DFT results

FeCrO3 in R3c by r2SCAN+U -> volume 9.9 Å³ per atom